Calculated properties

gas-phase dissociative ionization e⁻ + TaCl4(OtBu) → TaCl4⁺ + OtBu + 2 e⁻ by B2GP-PLYP-D3(BJ)//ωB97X-D3(BJ) (remark: not checked against measurements) -> thermodynamic energy threshold E_thr at 0 K 11.57 eV
electron-impact dissociative attachment of TaHCl gas forming TaH and Cl⁻ by r2SCAN-D4//ωB97X-D3(BJ) (remark: not checked against measurements; includes a large, rough spin-orbit shift; a ground state's spin is unsure) -> thermodynamic energy threshold E_thr at 0 K 1.41 eV